Calculated properties

Q: What does r²SCAN+U+rVV10 give for Cl6In3Ti in P21/c?
A: The average Bader volume of In is 29.0 Å³, the average Bader volume of Ti is 9.6 Å³ and the average Bader volume of Cl is 29.2 Å³.

Task: estimate the r2SCAN meta-GGA result for Mn2NiPd9 in P4/mmm.
Answer: principal component of the electric field gradient at the manganese site -0.09 ×10²¹ V/m², (Vxx − Vyy)/Vzz at the Mn site 0.00, magnitude of e²qQ/h at the Mn site 0.685 MHz, highest nuclear quadrupole resonance frequency of manganese 0.206 MHz, principal component of the electric field gradient at the nickel site 4.14 ×10²¹ V/m² and (Vxx − Vyy)/Vzz at the Ni site 0.00

Q: What does r²SCAN+U give for CuNa2O10Si4 in P-1?
A: The Curie-Weiss temperature θCW is -0.99 K.

Task: estimate the r2SCAN meta-GGA result for YPd5Al7 in Imm2.
Answer: ratio of absorption cross-section to particle volume for a small sphere suspended in water at wavelengths of 400 to 700 nm 19 μm²/μm³ and ratio of absorption cross-section to particle volume for a small sphere suspended in water at wavelengths of 700 to 1350 nm 4.7 μm²/μm³